Calculated properties

| crystal | case | functional | remark | lattice thermal conductivity at 300 K (free paths limited by boundaries to 20 nm) [W/(m K)] | lattice thermal conductivity at 300 K (free paths limited by boundaries to 100 nm) [W/(m K)] | lattice thermal conductivity at 300 K (free paths limited by boundaries to 1000 nm) [W/(m K)] |
|---|---|---|---|---|---|---|
| 4H-silicon carbide | substitutional magnesium on the carbon site, 4H structure, magnesium relaxes away from the quasi-cubic carbon site to resemble an interstitial next to a vacancy, net charge +4, 1 × 10^20 defects/cm^3, ignoring scattering by free carriers, mean over all directions | HSE06 (partly with r²SCAN force constants) + T-matrix and Boltzmann transport | the same calculation in r2SCAN missed its lab check on dopants that give free carriers; the defect's scattering is probably a little low; from a small supercell, whose images affect the defect strongly; rough, as an atom is too loosely held to be harmonic | 21.9 | 42.7 | 73.6 |